Relaxed structures from a DFT study of Ga on As's site at the As core of the Lomer edge dislocation in GaAs (F-43m)

They can include metastable forms and reference structures, such as a clean host or a free molecule. Learned potentials proposed many of the starting structures, and made any amorphous part.

The defect in the dipole's cell (As279Ga281, charge -1, net moment 1 μB), relaxed in r2SCAN:
560
Lattice="19.9079 -20.1493 -2.0116 19.9108 20.1493 1.9971 0 0 16.0337" pbc="T T T"
Ga 19.949 -18.002 -0.007
As 22.044 -16.564 -0.008
As 18.073 -16.51 -0.007
Ga 24.433 -12.281 -0.01
Ga 20.441 -12.247 -0.008
Ga 16.545 -12.141 -0.006
Ga 12.627 -11.983 -0.006
As 26.512 -10.882 -0.011
As 18.532 -10.752 -0.007
As 22.454 -10.81 -0.01
As 10.61 -10.681 -0.005
As 14.635 -10.68 -0.006
Ga 8.633 -6.677 -0.003
Ga 12.599 -6.676 -0.005
Ga 16.501 -6.562 -0.006
Ga 20.377 -6.465 -0.009
Ga 24.389 -6.457 -0.011
Ga 28.475 -6.372 -0.011
Ga 32.575 -6.375 -0.012
As 10.616 -5.363 -0.004
As 6.728 -5.225 -0.003
As 14.505 -5.224 -0.005
As 18.358 -5.034 -0.008
As 22.328 -5.014 -0.01
As 26.367 -4.968 -0.011
As 34.691 -4.973 -0.012
As 30.53 -4.853 -0.011
Ga 9.398 -1.24 -0.004
Ga 11.832 -1.239 -0.003
Ga 5.554 -0.822 -0.001
Ga 15.671 -0.821 -0.006
Ga 1.542 -0.742 -0.001
Ga 19.675 -0.734 -0.008
Ga 37.327 -0.696 -0.014
Ga 23.683 -0.637 -0.026
Ga 27.73 -0.639 -0.011
Ga 33.228 -0.609 -0.012
As 19.554 -19.404 1.997
Ga 18.29 -15.095 1.997
Ga 22.258 -15.14 1.996
As 20.329 -13.671 1.996
As 24.346 -13.736 1.994
As 16.477 -13.517 1.999
Ga 18.534 -9.357 1.996
Ga 22.459 -9.362 1.994
Ga 26.503 -9.39 1.993
Ga 30.525 -9.4 1.993
Ga 10.613 -9.337 1.998
Ga 14.627 -9.334 1.998
As 8.606 -8.019 2.001
As 12.623 -8.019 1.999
As 16.579 -7.933 1.998
As 20.474 -7.895 1.994
As 24.467 -7.924 1.992
As 28.514 -7.875 1.992
Ga 10.617 -4.03 2.001
Ga 6.845 -3.864 2.002
Ga 14.389 -3.864 2
Ga 18.166 -3.62 1.996
Ga 22.149 -3.572 1.991
Ga 26.254 -3.505 1.995
Ga 34.823 -3.514 1.991
Ga 30.507 -3.364 2.006
As 8.792 -2.513 2.001
As 12.441 -2.513 2.001
As 5.121 -2.214 2.003
As 16.112 -2.213 1.998
As 20.053 -2.14 1.994
As 24.085 -2.09 1.977
As 36.992 -2.117 1.99
As 28.266 -2.031 1.988
As 32.824 -2.023 1.989
Ga 8.184 1.911 2.002
Ga 13.049 1.912 2
Ga 4.054 2.099 2.004
Ga 17.177 2.105 1.999
Ga 25.084 2.127 1.954
Ga 21.195 2.172 2.001
Ga 35.92 2.208 1.989
Ga 28.771 2.657 1.959
Ga 32.257 2.686 1.99
As 10.614 3.108 2.001
As 6.24 3.468 2.002
As 14.988 3.471 2
As 19.089 3.594 2
As 23.073 3.654 2.016
As 26.733 3.894 2.001
As 34.281 3.936 1.995
As 30.506 4.263 1.989
Ga 8.6 7.721 2.001
Ga 12.632 7.72 2
Ga 16.707 7.868 1.999
Ga 20.698 7.9 1.997
Ga 24.595 7.996 1.993
Ga 28.505 8.157 1.99
As 10.616 9.244 2
As 14.628 9.267 2
As 18.685 9.34 1.998
As 22.61 9.392 1.996
As 26.501 9.465 1.995
Ga 24.644 13.583 1.995
Ga 16.76 13.684 1.999
Ga 20.773 13.672 1.997
As 18.823 15.122 1.998
As 22.787 15.111 1.997
Ga 19.948 -18.003 4.001
As 22.043 -16.565 4
As 18.071 -16.511 4.001
Ga 24.432 -12.282 3.998
Ga 20.441 -12.247 4
Ga 16.546 -12.14 4.003
Ga 12.628 -11.983 4.002
As 26.511 -10.883 3.997
As 18.533 -10.751 4.001
As 22.454 -10.81 3.998
As 10.614 -10.675 4.005
As 14.636 -10.68 4.002
Ga 8.633 -6.677 4.005
Ga 12.598 -6.677 4.004
Ga 16.5 -6.563 4.002
Ga 20.374 -6.468 3.995
Ga 24.386 -6.463 3.997
Ga 28.473 -6.378 3.999
Ga 32.582 -6.382 4.001
As 10.616 -5.363 4.005
As 6.728 -5.225 4.006
As 14.504 -5.225 4.004
As 18.357 -5.035 4
As 22.327 -5.019 3.994
As 26.363 -4.975 3.995
As 34.691 -4.973 3.995
As 30.535 -4.867 4.001
Ga 9.4 -1.238 4.005
Ga 11.835 -1.238 4.005
Ga 5.553 -0.822 4.007
Ga 15.683 -0.819 4.002
Ga 1.539 -0.742 4.008
Ga 19.705 -0.733 4
Ga 23.762 -0.69 3.997
Ga 37.32 -0.697 3.994
Ga 27.822 -0.63 3.994
Ga 33.223 -0.619 3.992
As 7.751 0.529 4.006
As 13.483 0.53 4.003
As 3.677 0.695 4.008
As 17.558 0.697 4
As 21.6 0.75 3.995
As 25.644 0.833 4.026
As 35.427 0.818 3.994
As 29.276 1.344 3.989
As 31.763 1.346 3.994
Ga 10.616 4.635 4.005
Ga 6.403 4.911 4.006
Ga 14.829 4.913 4.004
Ga 18.881 5.014 4.003
Ga 22.836 5.061 4.002
Ga 26.679 5.288 3.986
Ga 34.372 5.307 3.997
Ga 30.518 5.568 3.989
As 8.581 6.215 4.005
As 12.649 6.215 4.004
As 16.791 6.416 4.004
As 20.804 6.489 4.008
As 24.666 6.625 4
As 28.511 6.832 3.999
As 32.529 6.831 3.995
Ga 14.639 10.757 4.004
Ga 18.685 10.784 4.003
Ga 22.611 10.786 3.999
Ga 26.515 10.811 3.998
As 16.676 12.223 4.003
As 20.671 12.249 4.002
As 24.564 12.215 3.999
As 12.631 12.274 4.004
Ga 22.982 16.524 4.001
Ga 19.011 16.554 4.002
As 21.094 18.001 4.001
As 19.553 -19.404 6.005
Ga 18.29 -15.095 6.005
Ga 22.257 -15.141 6.004
As 20.328 -13.671 6.004
As 24.346 -13.737 6.002
As 16.475 -13.518 6.006
Ga 18.533 -9.356 6.004
Ga 22.457 -9.364 6.002
Ga 26.502 -9.393 6.002
Ga 10.614 -9.336 6.011
Ga 14.626 -9.335 6.007
As 8.607 -8.018 6.011
As 12.623 -8.018 6.009
As 16.578 -7.933 6.007
As 20.474 -7.895 6.001
As 24.466 -7.928 6.001
As 28.513 -7.879 6.001
Ga 10.617 -4.03 6.009
Ga 6.846 -3.864 6.01
Ga 14.389 -3.863 6.009
Ga 18.167 -3.621 6.005
Ga 22.139 -3.593 6.003
Ga 26.229 -3.521 6.001
Ga 34.824 -3.518 6
Ga 30.518 -3.368 6.001
As 8.793 -2.512 6.009
As 12.441 -2.513 6.01
As 5.121 -2.215 6.011
As 16.113 -2.214 6.006
As 20.055 -2.146 6.003
As 24.066 -2.121 6
As 36.99 -2.117 5.999
As 28.233 -2.028 6.003
As 32.823 -2.023 5.999
Ga 8.184 1.911 6.01
Ga 13.054 1.911 6.007
Ga 4.053 2.099 6.012
Ga 17.186 2.101 6.005
Ga 21.204 2.145 6.001
Ga 25.137 2.191 6.015
Ga 35.92 2.206 5.998
Ga 28.787 2.677 5.995
Ga 32.255 2.68 5.998
As 10.616 3.107 6.009
As 6.24 3.468 6.01
As 14.995 3.468 6.007
As 19.103 3.586 6.005
As 23.075 3.64 6.005
As 26.766 3.933 6.005
As 34.279 3.932 6
As 30.521 4.276 6
Ga 8.6 7.72 6.009
Ga 12.633 7.72 6.009
Ga 16.708 7.868 6.008
Ga 20.696 7.906 6.01
Ga 24.597 8.002 6.002
Ga 28.51 8.166 6.002
As 10.617 9.243 6.008
As 14.629 9.266 6.008
As 18.684 9.343 6.01
As 22.611 9.395 6.005
As 26.503 9.469 6.004
Ga 24.645 13.583 6.003
Ga 16.761 13.684 6.007
Ga 20.774 13.673 6.006
As 18.824 15.122 6.006
As 22.787 15.111 6.005
Ga 19.947 -18.003 8.01
As 22.043 -16.564 8.008
As 18.071 -16.511 8.009
Ga 24.432 -12.283 8.007
Ga 20.44 -12.248 8.008
Ga 16.546 -12.14 8.01
Ga 12.628 -11.984 8.015
As 26.511 -10.885 8.006
As 18.533 -10.751 8.009
As 22.453 -10.811 8.007
As 10.613 -10.677 8.016
As 14.635 -10.68 8.012
Ga 8.633 -6.677 8.015
Ga 12.598 -6.676 8.014
Ga 16.5 -6.562 8.011
Ga 20.371 -6.474 8.007
Ga 24.382 -6.468 8.006
Ga 28.471 -6.381 8.005
Ga 32.581 -6.381 8.005
As 10.615 -5.363 8.014
As 6.728 -5.225 8.014
As 14.504 -5.225 8.013
As 18.357 -5.036 8.009
As 22.321 -5.029 8.006
As 26.361 -4.979 8.005
As 34.691 -4.973 8.005
As 30.528 -4.861 8.005
Ga 9.4 -1.237 8.013
Ga 11.835 -1.237 8.014
Ga 5.553 -0.822 8.015
Ga 15.685 -0.82 8.011
Ga 1.539 -0.742 8.016
Ga 19.704 -0.74 8.009
Ga 23.743 -0.701 8.004
Ga 37.319 -0.698 8.003
Ga 27.827 -0.627 8.007
Ga 33.224 -0.621 8.005
As 7.75 0.53 8.014
As 13.484 0.529 8.011
As 3.677 0.695 8.016
As 17.561 0.696 8.009
As 21.596 0.746 8.008
As 25.636 0.814 8.011
As 35.427 0.818 8.003
As 29.28 1.346 8.007
As 31.767 1.347 8.006
Ga 10.617 4.634 8.013
Ga 6.402 4.911 8.014
Ga 14.833 4.911 8.011
Ga 18.888 5.008 8.01
Ga 22.851 5.048 8.009
Ga 26.681 5.301 8.01
Ga 34.37 5.304 8.005
Ga 30.523 5.573 8.007
As 8.581 6.214 8.013
As 12.652 6.213 8.012
As 16.796 6.412 8.011
As 20.814 6.479 8.01
As 24.665 6.629 8.009
As 28.516 6.836 8.008
As 32.533 6.835 8.005
Ga 10.617 10.747 8.013
Ga 14.641 10.755 8.013
Ga 18.683 10.789 8.011
Ga 22.613 10.787 8.01
Ga 26.515 10.813 8.009
As 16.674 12.225 8.012
As 20.672 12.25 8.01
As 24.565 12.216 8.009
As 12.633 12.269 8.014
Ga 22.981 16.524 8.009
Ga 19.009 16.554 8.01
As 21.093 18.001 8.009
As 19.554 -19.404 10.014
Ga 18.29 -15.094 10.014
Ga 22.257 -15.14 10.013
As 20.328 -13.671 10.013
As 24.346 -13.736 10.012
As 16.477 -13.516 10.014
Ga 18.532 -9.358 10.015
Ga 22.457 -9.365 10.011
Ga 26.502 -9.394 10.01
Ga 10.613 -9.337 10.021
Ga 14.626 -9.334 10.016
As 8.605 -8.019 10.019
As 12.622 -8.019 10.018
As 16.578 -7.933 10.015
As 20.473 -7.897 10.013
As 24.466 -7.929 10.011
As 28.513 -7.88 10.009
Ga 10.617 -4.03 10.018
Ga 6.846 -3.863 10.018
Ga 14.39 -3.862 10.017
Ga 18.167 -3.621 10.013
Ga 22.139 -3.595 10.01
Ga 26.23 -3.522 10.008
Ga 34.823 -3.518 10.01
Ga 30.518 -3.369 10.01
As 8.792 -2.512 10.017
As 12.441 -2.513 10.018
As 5.121 -2.214 10.02
As 16.114 -2.213 10.015
As 20.055 -2.146 10.014
As 24.066 -2.123 10.007
As 36.99 -2.117 10.008
As 28.233 -2.029 10.01
As 32.823 -2.023 10.011
Ga 8.184 1.911 10.019
Ga 13.054 1.911 10.015
Ga 4.053 2.099 10.02
Ga 17.186 2.101 10.014
Ga 21.203 2.145 10.015
Ga 25.136 2.191 10.006
Ga 35.92 2.206 10.008
Ga 28.787 2.676 10.019
Ga 32.255 2.68 10.014
As 10.616 3.107 10.017
As 6.24 3.468 10.018
As 14.995 3.468 10.015
As 19.103 3.586 10.015
As 23.075 3.639 10.015
As 26.766 3.932 10.015
As 34.279 3.933 10.009
As 30.521 4.276 10.013
Ga 8.6 7.718 10.017
Ga 12.633 7.718 10.016
Ga 16.709 7.866 10.014
Ga 20.697 7.905 10.011
Ga 24.598 8 10.016
Ga 28.508 8.163 10.016
As 10.617 9.241 10.016
As 14.63 9.264 10.015
As 18.684 9.343 10.013
As 22.611 9.394 10.013
As 26.503 9.468 10.013
Ga 24.645 13.584 10.013
Ga 16.761 13.684 10.016
Ga 20.773 13.673 10.015
As 18.823 15.123 10.015
As 22.787 15.111 10.014
Ga 19.949 -18.002 12.018
As 22.044 -16.564 12.017
As 18.072 -16.51 12.018
Ga 24.432 -12.282 12.016
Ga 20.441 -12.247 12.018
Ga 16.545 -12.14 12.02
Ga 12.627 -11.983 12.022
As 26.511 -10.883 12.015
As 18.532 -10.752 12.019
As 22.454 -10.81 12.016
As 10.61 -10.681 12.024
As 14.635 -10.68 12.02
Ga 8.633 -6.677 12.023
Ga 12.598 -6.676 12.021
Ga 16.5 -6.563 12.02
Ga 20.373 -6.471 12.018
Ga 24.385 -6.465 12.014
Ga 28.474 -6.379 12.011
Ga 32.582 -6.383 12.01
As 10.615 -5.363 12.022
As 6.728 -5.225 12.022
As 14.504 -5.224 12.021
As 18.358 -5.035 12.018
As 22.325 -5.024 12.016
As 26.363 -4.977 12.014
As 34.692 -4.974 12.014
As 30.535 -4.868 12.01
Ga 9.4 -1.237 12.021
Ga 11.835 -1.237 12.022
Ga 5.553 -0.822 12.024
Ga 15.684 -0.819 12.019
Ga 1.539 -0.742 12.025
Ga 19.705 -0.734 12.017
Ga 23.76 -0.694 12.009
Ga 37.32 -0.697 12.013
Ga 27.823 -0.632 12.02
Ga 33.223 -0.619 12.018
As 7.75 0.53 12.023
As 13.483 0.53 12.02
As 3.677 0.695 12.025
As 17.558 0.698 12.019
As 21.599 0.749 12.021
As 25.643 0.829 11.995
As 35.427 0.819 12.013
As 29.276 1.343 12.025
As 31.764 1.346 12.018
Ga 10.616 4.634 12.021
Ga 6.402 4.911 12.023
Ga 14.829 4.912 12.019
Ga 18.88 5.014 12.016
Ga 22.836 5.06 12.018
Ga 26.676 5.282 12.037
Ga 34.372 5.308 12.012
Ga 30.518 5.567 12.024
As 8.58 6.214 12.022
As 12.649 6.214 12.02
As 16.79 6.416 12.018
As 20.804 6.488 12.012
As 24.666 6.623 12.018
As 28.508 6.828 12.02
As 32.529 6.831 12.016
Ga 10.618 10.746 12.02
Ga 14.642 10.754 12.019
Ga 18.685 10.784 12.019
Ga 22.611 10.786 12.019
Ga 26.514 10.811 12.019
As 16.676 12.222 12.02
As 20.671 12.249 12.018
As 24.564 12.214 12.017
As 12.633 12.269 12.019
Ga 22.981 16.524 12.018
Ga 19.009 16.554 12.019
As 21.093 18.001 12.018
As 19.558 -19.403 14.022
Ga 18.29 -15.094 14.022
Ga 22.257 -15.14 14.021
As 20.328 -13.671 14.021
As 24.346 -13.736 14.02
As 16.475 -13.518 14.024
Ga 18.534 -9.356 14.023
Ga 22.459 -9.362 14.02
Ga 26.503 -9.39 14.019
Ga 30.525 -9.4 14.018
Ga 10.614 -9.336 14.026
Ga 14.627 -9.334 14.024
As 8.605 -8.019 14.027
As 12.623 -8.018 14.025
As 16.578 -7.932 14.024
As 20.474 -7.895 14.022
As 24.467 -7.925 14.02
As 28.514 -7.875 14.019
Ga 10.617 -4.03 14.026
Ga 6.845 -3.864 14.026
Ga 14.389 -3.863 14.025
Ga 18.166 -3.62 14.021
Ga 22.145 -3.579 14.019
Ga 26.255 -3.508 14.014
Ga 34.823 -3.514 14.018
Ga 30.508 -3.365 14.006
As 8.792 -2.513 14.024
As 12.441 -2.513 14.026
As 5.121 -2.214 14.028
As 16.112 -2.212 14.024
As 20.053 -2.141 14.023
As 24.081 -2.102 14.023
As 36.992 -2.117 14.017
As 28.265 -2.032 14.026
As 32.824 -2.023 14.02
Ga 8.184 1.911 14.027
Ga 13.048 1.912 14.023
Ga 4.053 2.099 14.029
Ga 17.175 2.104 14.021
Ga 21.19 2.172 14.014
Ga 35.92 2.208 14.017
Ga 32.256 2.686 14.022
As 10.614 3.108 14.025
As 6.24 3.468 14.027
As 14.987 3.471 14.023
As 19.086 3.594 14.02
As 23.07 3.653 14.006
As 26.728 3.883 14.025
As 34.281 3.937 14.015
As 30.504 4.263 14.024
Ga 8.6 7.72 14.026
Ga 12.632 7.719 14.025
Ga 16.708 7.868 14.023
Ga 20.698 7.9 14.023
Ga 24.595 7.996 14.025
Ga 28.505 8.157 14.026
As 10.616 9.243 14.026
As 14.629 9.266 14.024
As 18.685 9.34 14.024
As 22.61 9.392 14.022
As 26.501 9.465 14.022
Ga 24.644 13.583 14.021
Ga 16.761 13.683 14.024
Ga 20.773 13.672 14.023
As 18.824 15.122 14.023
As 22.787 15.111 14.022
Ga 25.072 2.116 14.066
Ga 28.771 2.655 14.056
As 7.751 0.529 16.031
As 13.476 0.531 16.028
As 3.679 0.695 16.033
As 17.54 0.701 16.027
As 21.549 0.772 16.023
Ga 25.689 0.812 16.034
As 35.438 0.817 16.02
As 29.288 1.274 16.024
As 31.783 1.355 16.023
Ga 10.615 4.635 16.03
Ga 6.402 4.911 16.031
Ga 14.828 4.913 16.028
Ga 18.881 5.015 16.027
Ga 22.844 5.041 16.028
Ga 26.668 5.262 16.027
Ga 34.37 5.305 16.022
Ga 30.519 5.568 16.023
As 8.58 6.215 16.03
As 12.649 6.215 16.029
As 16.79 6.416 16.028
As 20.811 6.479 16.027
As 24.665 6.618 16.025
As 28.5 6.816 16.024
As 32.529 6.832 16.022
Ga 14.639 10.757 16.029
Ga 18.684 10.784 16.028
Ga 22.611 10.785 16.026
Ga 26.514 10.811 16.025
As 16.675 12.223 16.029
As 20.671 12.249 16.027
As 24.563 12.214 16.025
As 12.631 12.274 16.03
Ga 22.982 16.524 16.026
Ga 19.01 16.554 16.027
As 21.094 18.001 16.026
